LC-ωPBE-D3(BJ)/SMD//B3LYP-D4 predicts that the rupture of the Si–N linkage upon H2F3⁻ attack on SiH(OH)2–NHSiH3 (a molecular model of silicon nitride) in aqueous media (3 further explicit waters, etchant at 1 mol/L, associative path) (remark: this method missed its lab check; the change with temperature is unreliable; ωB97M-V's Si-N barriers are far below those from measured etch rates) has a log10 of the Eyring rate per bond in s⁻¹ (80 °C, 1 mol/L of etchant) of 3.8.
ωB97M-V/C-PCM//B3LYP-D4 gives the aqueous cleavage of the Hf-O bond of HfF3-OSi(OH)3 (a cluster model of a silicate of Hf) by F⁻ (3 further explicit waters, etchant at 1 mol/L, a path on which the metal first binds the new group) (remark: this method missed its lab check; the change with temperature is unreliable; the metal has fewer neighbors than in many solids, so may react far more easily than its film; the metal may hold too few waters; ωB97M-V's barriers on metals are below measured ones; forms with a further bridge, which can be much lower, were left out) a log10 of the Eyring rate per bond in s⁻¹ (80 °C, 1 mol/L of etchant) of 4.9.
PBE0-D3(BJ)/SMD//B3LYP-D4 predicts that the aqueous cleavage of the Si-O bond of SiF-O at a corner of the cage Si4O6, whose other corners bear H (a cluster model of SiO2) by water (helped by H3PO4) (3 further explicit waters, etchant at 1 mol/L, associative path) (remark: this method missed its lab check; the change with temperature is unreliable) has a log10 of the Eyring rate per bond in s⁻¹ (80 °C, 1 mol/L of etchant) of 5.9 and a log10 of the Eyring rate per bond in s⁻¹ (160 °C, 1 mol/L of etchant) of 5.3.
r2SCAN-D4/SMD//B3LYP-D4 predicts that the aqueous oxidation of the Si-Si bond of Si(SiH3)(OH)2-SiH3 (a cluster model of silicon) by HOCl (3 further explicit waters, etchant at 1 mol/L, one-step oxidation) (remark: this method missed its lab check; the change with temperature is unreliable; only the oxidant's O transfer was searched, and its Cl transfer may be much faster) has a log10 of the Eyring rate per bond in s⁻¹ (80 °C, 1 mol/L of etchant) of 3.2.
ωB97M-V/C-PCM//B3LYP-D4 predicts that the aqueous oxidation of the Ga-As bond of Ga(OH)2(H2O)-AsH2 (a cluster model of GaAs) by H2O2 with H3O⁺ (3 further explicit waters, etchant at 1 mol/L, its parts already together, multistep oxidation) (remark: this method missed its lab check; the change with temperature is unreliable; probably too high, as this functional overestimates saddles with a long O-O bond; the metal has fewer neighbors than in many solids, so may react far more easily than its film; the metal may hold too few waters; ωB97M-V's barriers on metals are below measured ones) has a log10 of the Eyring rate per bond in s⁻¹ (80 °C, 1 mol/L of preassociated etchant) of -3.8.
LC-ωPBE-D3(BJ)/SMD//B3LYP-D4 gives GeH(SiH3)2–OH + H2O (aqueous Ge–O cleavage, SiGe cluster model) (3 further explicit waters, in pure water, associative path) (remark: this method missed its lab check; the change with temperature is unreliable) a log10 of the Eyring rate per bond in s⁻¹ (80 °C, in pure water) of -3.7 and a log10 of the Eyring rate per bond in s⁻¹ (160 °C, in pure water) of -2.1.
PBE0-D3(BJ)/SMD//B3LYP-D4 predicts that acidic In–P hydrolysis (cluster: In(OH)2(H2O)-PH2, model for: InP, etchant: aq. H3O⁺) (4 further explicit waters, etchant at 1 mol/L, hydrolysis) (remark: this method missed its lab check; the change with temperature is unreliable; the metal has fewer neighbors than in many solids, so may react far more easily than its film; the metal may hold too few waters; ωB97M-V's barriers on metals are below measured ones) has a log10 of the Eyring rate per bond in s⁻¹ (80 °C, 1 mol/L of etchant) of 0.4 and a log10 of the Eyring rate per bond in s⁻¹ (160 °C, 1 mol/L of etchant) of 2.7.
LC-ωPBE-D3(BJ)/SMD//B3LYP-D4 predicts that In–P bond oxidation in In(OH)2(H2O)-PH2 (InP cluster model) by aqueous Cl2 (3 further explicit waters, etchant at 1 mol/L, multistep oxidation) (remark: this method missed its lab check; the change with temperature is unreliable; a lower path may exist; the metal has fewer neighbors than in many solids, so may react far more easily than its film; the metal may hold too few waters; ωB97M-V's barriers on metals are below measured ones) has a log10 of the Eyring rate per bond in s⁻¹ (80 °C, 1 mol/L of etchant) of 11.6.
ωB97M-V/C-PCM//B3LYP-D4 gives the aqueous cleavage of the Si-N bond of SiH3-NHSiH3 (a cluster model of hydrogen-rich nitride or polysilazane) by F⁻ (3 further explicit waters, etchant at 1 mol/L, associative path) (remark: this method missed its lab check; the change with temperature is unreliable; rough, as its top isn't a saddle; ωB97M-V's Si-N barriers are far below those from measured etch rates) a log10 of the Eyring rate per bond in s⁻¹ (80 °C, 1 mol/L of etchant) of -0.4.
PBE0-D3(BJ)/SMD//B3LYP-D4 gives Si–Si bond rupture on H₂O attack in aqueous medium (silicon represented by the cluster Si(SiH3)F2–SiH3) (4 further explicit waters, in pure water, associative path) (remark: this method missed its lab check; the change with temperature is unreliable) a log10 of the Eyring rate per bond in s⁻¹ (80 °C, in pure water) of 0.5 and a log10 of the Eyring rate per bond in s⁻¹ (160 °C, in pure water) of 1.0.
PBE0-D3(BJ)/SMD//B3LYP-D4 predicts that B–O bond cleavage in B(OH)2-OSi(OH)3 (a borosilicate glass cluster model) by HF in aqueous solution (no further explicit waters, etchant at 1 mol/L, associative path) (remark: this method missed its lab check; the change with temperature is unreliable) has a log10 of the Eyring rate per bond in s⁻¹ (80 °C, 1 mol/L of etchant) of -2.6.
ωB97M-V/C-PCM//B3LYP-D4 gives aqueous-phase Si–N bond cleavage by H2O in the silicon nitride model cluster Si(NH2)3-NH2 (6 further explicit waters, in pure water, associative path) (remark: this method missed its lab check; the change with temperature is unreliable; ωB97M-V's Si-N barriers are far below those from measured etch rates) a log10 of the Eyring rate per bond in s⁻¹ (80 °C, in pure water) of -1.4 and a log10 of the Eyring rate per bond in s⁻¹ (160 °C, in pure water) of -0.3.